Simulation summary

Calculations on a hcp copper(11-20) slab (6.4 Å film) with SevenNet-l3i5 (machine-learned potential) yield a surface energy γ of 1.58 J/m2. In the lab, Cu (Fm-3m) shows a mean surface energy of 1.65 J/m² (solid-vapor).